Calculated properties

Calculations on Mg2SnTe4 in I-42m, tetragonal with r2SCAN yield an E_form of -0.65 eV/atom.

Calculations on Ni2CuAl4 in R-3m with MACE-MPA-0 (machine-learned potential) yield an E_form of -0.49 eV/atom.

Calculations on Bi3InS6 in Cmc2_1, orthorhombic with PET-MAD-S 1.6 (machine-learned potential) yield an E_form of -0.49 eV/atom.

Calculations on Pd5In2 in Cccm, orthorhombic with PBEsol yield an E_form of -0.44 eV/atom.

With PBEsol, we obtain for TiReCo4 in F-43m, cubic an E_form of -0.12 eV/atom.

With r2SCAN, we obtain for AuAsO2 in C2/m, monoclinic (remark: doubtful: it includes the strain energy of another functional's geometry) an E_form of -0.66 eV/atom.

Calculations on CaCoAgSi2 in I-4m2 with r2SCAN yield an E_form of -0.30 eV/atom.

With PBEsol, we obtain for ordered Ge0.5Sn0.5C in P3m1, trigonal an E_form of 0.77 eV/atom.

Calculations on MnNiGe4 in P4/mmm, tetragonal with BEEF-vdW yield an E_form of 0.02 eV/atom.

Calculations on Nb3WPt4Si4 in Pm, monoclinic with MS0 (remark: doubtful: it includes the strain energy of another functional's geometry) yield an E_form of -0.66 eV/atom.

With PET-MAD-S 1.6 (machine-learned potential), we obtain for ordered Ga0.875Al0.125As0.25Sb0.75 in Pm, monoclinic an E_form of -0.28 eV/atom.

With PBEsol, we obtain for Zr2WSi2 in P4/mbm, tetragonal an E_form of -0.81 eV/atom.

With PET-OMat-S (machine-learned potential), we obtain for PtCu6 in R-3, rhombohedral an E_form of -0.08 eV/atom.

With WC, we obtain for TiTaCr4 in F-43m, cubic (remark: doubtful: it includes the strain energy of another functional's geometry) an E_form of -0.13 eV/atom.

Calculations on AgCu3Bi3 in I4mm, tetragonal with r2SCAN+SOC yield an E_form of 0.27 eV/atom.

Calculations on ordered PbGe0.25Si1.75 in P3m1, trigonal with PET-OMat-S (machine-learned potential) yield an E_form of 0.31 eV/atom.

Calculations on BaPt2Sb2 in I4/mmm, tetragonal with SG4 yield an E_form of -0.71 eV/atom.

Calculations on BaPdSn2 in Cmcm, orthorhombic with MS-PBEl (remark: doubtful: it includes the strain energy of another functional's geometry) yield an E_form of -0.77 eV/atom.

With HSE06, we obtain for carbon diselenide in P-3m1, trigonal (remark: doubtful: it includes the strain energy of another functional's geometry) an E_form of 1.60 eV/atom.

With r2SCAN+rVV10, we obtain for CdNiC2O6 in R-3 (remark: doubtful: it includes the strain energy of another functional's geometry) an E_form of -1.51 eV/atom.

Calculations on In2Pb5 in R-3m, rhombohedral with PET-OMAD-S (machine-learned potential) yield an E_form of 0.03 eV/atom.

Calculations on Rb2AgHoF6 in P4/mcc, tetragonal with mBEEF (remark: doubtful: it includes the strain energy of another functional's geometry) yield an E_form of -3.15 eV/atom.

With r2SCAN, we obtain for TiSiC2 in R3m, rhombohedral an E_form of -0.28 eV/atom.

Calculations on Ba2SrZr2SnO9 in P-3m1, trigonal with HSE06 yield an E_form of -3.09 eV/atom.

Calculations on ordered Cd0.5Hg0.5Se0.5Te0.5 in R3m, rhombohedral with PBEsol+D3(BJ) yield an E_form of -0.21 eV/atom.

Calculations on NaLiZnTe2 in I-4m2, tetragonal with PET-OMAD-S (machine-learned potential) yield an E_form of -0.71 eV/atom.

Calculations on Zn8SeTe7 in Pmm2 with HSE06 yield an E_form of -0.64 eV/atom.

Calculations on Nb5Ge in P-62m, hexagonal with RPA@r2SCAN yield an E_form of 0.05 eV/atom.

With r2SCAN, we obtain for Ba2RuZnN in P4/mmm, tetragonal an E_form of -0.33 eV/atom.

With r2SCAN, we obtain for MgAl2P2 in P6_3/mmc, hexagonal an E_form of -0.56 eV/atom.

With optPBE-vdW, we obtain for ordered SnS0.5Se1.25Te0.25 in P3m1, trigonal an E_form of -0.33 eV/atom.

With r2SCAN, we obtain for ordered Ba1.5Sr0.5PbO4 in Amm2, orthorhombic an E_form of -2.24 eV/atom.